- CaMgSbI (R-3m): MACE-MPA-0+D3(BJ) (machine-learned potential) bulk modulus 20 GPa
- ScPdGa$_{5}$ (P4/mmm), neutral missing Pd atom (v$_{\mathrm{Pd}}$), periodic cell with 28 atoms: HSE06 density of states N(E) averaged over approximately E$_{F}$ ± 0.4 eV 0.279 states/eV per atom
- Ga$_{4}$Al$_{4}$ON$_{7}$ (Cm), dopants on mutually distant sites: PBEsol (remark: doubtful) defect pairing energy (negative when pairing is favourable) 0.157 eV
- IrSn (P-3m1), V substituting for Sn, 1 in 18: LDA density of states N(E) averaged over approximately E$_{F}$ ± 0.4 eV 0.427 states/eV per atom